Simulation summary

chlorine-on-oxygen substitutional defect in InGaZnO4 (amorphous, low density, 4.75 g/cm³), charge -1, as a chloride ion, with two electrons trapped near it, with Cl bonded to Ga at 2.30 Å, Zn at 2.43 Å, In at 2.81 Å
functional: r²SCAN
remark: a learned potential made the glass
highest harmonic LVM wavenumber of the defect in a rigid host: 251 1/cm
net charge on that Cl (Bader partitioning): -0.64 e